At the DFT (r2SCAN) level, CsTe2O6 (R-3m) shows a magnetic moment of 0.00 μB per atom.

At the DFT (r2SCAN) level, cubic Ta6AuIn (#210) shows a magnetic moment of 0.00 μB per atom.